DFT results

At the PBEsol level, a B dopant on a P site (9-fold site) in Mn₃Ru₃ZnP₄ (space group P6̄m2, #187) (sublattice concentration 1/12) shows a density of states within about 0.4 eV of the Fermi level of 0.709 states/eV per atom, a spin polarisation near the Fermi level of -0.65 %, a net spin moment of the cell of 14.07 μB and a largest spin moment on one atom of 1.722 μB.